DFT results

With rev-vdW-DF2//r2SCAN+rVV10, we obtain for the etch step (*Ge)3GeH + H2O(g) + NH3(g) → (*Ge)3Ge(OH) + H2(g) + NH3(g) (H2O replacing H, with NH3 as the proton's relay) on Ge(111) with a monolayer of H (one on each outermost Ge atom) (lateral cell size: 1.25 nm²) (remark: r2SCAN+rVV10 missed its lab check on barriers) an activation barrier (from the adsorbed state) of 1.22 eV, a transition-state energy (relative to the separated reactants) of 0.68 eV and a reverse barrier (from the adsorbed products) of 1.01 eV. Calculations on the ligand transfer F* + Hacac → acac* + HF, which hands acac to a top Si atom (originally bonded to 3 O and 1 F) on α-cristobalite SiO2(101) with 4.9 F per nm² (1.63 nm² cell) with rev-vdW-DF2//r2SCAN+rVV10 (remark: r2SCAN+rVV10 missed its lab check on barriers) yield an activation barrier (from the adsorbed state) of 1.21 eV, a transition-state energy (relative to the separated reactants) of 0.76 eV and a reverse barrier (from the adsorbed products) of 0.35 eV. Calculations on the reaction MoCl5 → MoCl4* + Cl* (dissociative adsorption) on clean (110) surface of Mo (1.12 nm² simulation cell) with r2SCAN+rVV10 (remark: this method missed its lab check on barriers; no saddle was found) yield an activation barrier (from the start of the path) of 0.00 eV. Calculations on the reaction H2 → H* + H* (dissociative adsorption) on TiN(100) surface without adsorbates (1.16 nm² simulation cell) with rev-vdW-DF2//r2SCAN+rVV10 (remark: r2SCAN+rVV10 missed its lab check on barriers) yield an activation barrier (from the adsorbed state) of 0.89 eV, a transition-state energy (relative to the separated reactants) of 0.78 eV, a reverse barrier of 0.06 eV and an overall barrier (largest rise from any state to a later one) of 0.89 eV. With ωB97M-V//r2SCAN+rVV10, we obtain for the etch step (*Si)2(*SiCl)SiCl + HCl(g) → (*Si)2SiCl2 + *SiHCl (HCl breaking the Si-Si dimer bond) on (2×1) Si(100) with Cl on every dimer atom, one each (in-plane supercell area: 1.18 nm2) (remark: r2SCAN+rVV10 missed its lab check on barriers; a lower path may exist) an activation barrier (from the adsorbed state) of 1.89 eV, a transition-state energy (relative to the separated reactants) of 1.74 eV, a reverse barrier of 1.94 eV and an overall barrier (largest rise from any state to a later one) of 1.89 eV. With optB88-vdW//r2SCAN+rVV10, we obtain for the reaction NH2* + aniline → NHPh* + NH3 on amorphous Si2N2O (1.7 NH2/nm², 3.4 OH/nm², 3.4 NH/nm²) (1.18 nm² periodic slab model) (remark: r2SCAN+rVV10 missed its lab check on barriers; a lower path may exist; its edge-sharing tetrahedra may be unusually reactive; one patch of a glass that a learned potential made; the slab has a lower form) an activation barrier (from the adsorbed state) of 1.64 eV and a transition-state energy (relative to the separated reactants) of 0.72 eV. With r2SCAN+rVV10, we obtain for the reaction Al-O + H2O → Al-OH + H-O of one molecule with one Al-O bond in Al2SiO5 with an amorphous structure (at one 1.7 Å bond selected for low transition-state and product energies, attacked Al coordinated by 4 O, leaving O by 2 Al, Al–O–Al angle 126°) (remark: barely checked against measurements; a learned potential made the glass; other bonds change too; probably about 0.2 eV too low, to judge by coupled cluster on molecules; the search is unsure in glasses with a metal; includes the molecule's move from another atom, where it may react more easily; next to no barrier is left with zero-point energy; the attacked bond doesn't fully break) an activation barrier (from the molecule's lowest state beside the bond) of 0.07 eV. Calculations on the reaction H2 → H* + H* (with one H going to the surface's N) on bare cubic TaN(100), distorted (1.54 nm² periodic slab model) with optB88-vdW//r2SCAN+rVV10 (remark: r2SCAN+rVV10 missed its lab check on barriers; a structure isn't fully relaxed; its electronic state is in doubt; the ideal slab's distortion is peculiar to this cell) yield an activation barrier (from the adsorbed state) of 0.66 eV and a transition-state energy (relative to the separated reactants) of 0.58 eV. With rev-vdW-DF2//r2SCAN+rVV10, we obtain for the reaction C4H11OSi* + H2O → SiMe3(OMe) + OH* at a full inhibitor layer of methoxytrimethylsilane (bound by SiMe3(OMe) → SiC4H11O* + ½ H2; 2.5 per nm²) on bare ruthenium(0001) (1.57 nm² periodic slab model) (remark: r2SCAN+rVV10 missed its lab check on layers' densities and losses; includes a rearrangement of the surface; some of the layer's molecules broke further as it was packed) an activation barrier (from the adsorbed state) of 0.87 eV. With r2SCAN+rVV10, we obtain for the reaction C6H9* + H* → BuCCH at a full inhibitor layer of 1-hexyne (bound by BuCCH + OH* → C6H9* + H2O; 5.0 per nm²) on amorphous HfO2 with 6.7 OH per nm² (1.19 nm² cell) (remark: this method missed its lab check on layers' densities and losses; one patch of a glass that a learned potential made; the reference surface relaxed to a lower form) an activation barrier of 0.72 eV, a reaction energy (to the adsorbed products) of 0.04 eV, a reaction energy (to the separated products) of 0.56 eV and a desorption energy of the gaseous product of 0.52 eV. With PBE0-D3(BJ) on r2SCAN+rVV10 geometries, we obtain for the reaction Si-O + H2O → Si-OH + H-O of one molecule with one Si-O bond in Hf2Si2O5N2 with an amorphous structure (at the bond giving the lowest saddle point located) (remark: barely checked against measurements; a learned potential made the glass; probably about 0.2 eV too low, to judge by coupled cluster on molecules; the search is unsure in glasses with a metal; the attacked bond doesn't fully break; includes the molecule's move from another atom, where it may react more easily) an activation barrier (from the molecule's lowest state beside the bond) of 0.77 eV. With r2SCAN+rVV10, we obtain for the reaction BH3(g) → BH2* + H* (dissociative adsorption) at the two atoms of one dimer (bare Si and bare Si) on clean Si(001)-(2×1) surface with a nearby Sn atom in the nearest equivalent top site without a bond to the reaction site (2.36 nm² simulation cell) (remark: this method missed its lab check on barriers) an activation barrier (from the adsorbed state) of 0.09 eV, a transition-state energy (relative to the separated reactants) of -2.07 eV and a reverse barrier of 0.02 eV. Calculations on the reaction SiH4(g) → SiH3* + H* (dissociative adsorption; SiH3 goes to the Ga adatom and H to the N rest atom) at an adatom and the nearest rest atom (bare Ga and bare N) on clean GaN(000-1)-2×2 with Ga adatoms (1.05 nm² cell) with r2SCAN+rVV10 (remark: this method missed its lab check on barriers; a lower path may exist) yield an activation barrier (from the adsorbed state) of 0.19 eV, a transition-state energy (relative to the separated reactants) of -0.25 eV, a reverse barrier of 2.77 eV and an overall barrier (largest rise from any state to a later one) of 0.19 eV. With r2SCAN+rVV10, we obtain for the etch step *AlF2 + *O + HF(g) + H2O(g) → *AlF2-F + *O-H + H2O(g) (HF splitting its H-F bond over AlF2 and O, with H2O as the proton's relay) on amorphous Al2O3 with 7.2 F per nm² (at a site with one Al that starts bonded to F at 1.65, F at 1.72, O at 1.79 and O at 1.82 Å, 1.11 nm² cell) (remark: not checked against measurements; a higher saddle may lie on the way; one patch of a glass that a learned potential made; one site of one small amorphous model; other bonds change too; the barrier may be largely the molecule's release from another site; the saddle covers only a later part of the step; the surface is metastable, as it has a lower form) an activation barrier (from the adsorbed state) of 0.57 eV and a transition-state energy (relative to the separated reactants) of -1.71 eV. Calculations on the reaction SiH2Cl2(g) → SiHCl2* + H* (dissociative adsorption) at the two atoms of one dimer (bare Si and bare Si) on clean Ge(001)-(2×1) with its surface layer replaced by Si (2.56 nm² simulation cell) with HSE06-D3(BJ)//r2SCAN+rVV10 (remark: r2SCAN+rVV10 missed its lab check on barriers) yield an activation barrier (from the adsorbed state) of 0.24 eV, a transition-state energy (relative to the separated reactants) of -0.38 eV, a reverse barrier of 2.11 eV and an overall barrier (largest rise from any state to a later one) of 0.24 eV. With rev-vdW-DF2//r2SCAN+rVV10, we obtain for the reaction N-H* + HfI4 → N-HfI3* + HI on β-Si3N4(0001) with 6.0 OH and 6.0 NH per nm² (1.50 nm² cell) (remark: r2SCAN+rVV10 missed its lab check on barriers; includes a surface proton's move; other bonds change too; the saddle may be that of another motion; the slab has a lower form) an activation barrier (from the adsorbed state) of 2.22 eV.